Calculated properties

Formula	Space group	Method	Formation energy [eV atom⁻¹]
Fe₅Pt intermetallic	P4/mmm, no. 123	r2SCAN meta-GGA	-0.13